DFT results

According to DFT (r2SCAN), Ca2PaP3 [No. 12] has a distance to the next valence band of 0.00 eV.

According to r²SCAN+rVV10, TmYH2Br4 [No. 187] has a distance to the next valence band of 0.31 eV.

At the r²SCAN+rVV10 level, C4H6HgN8 [I41/a] shows a distance to the next valence band of 0.00 eV.

At the r²SCAN+rVV10 level, Sr4N2Te [No. 63] shows a distance to the next valence band of 0.00 eV.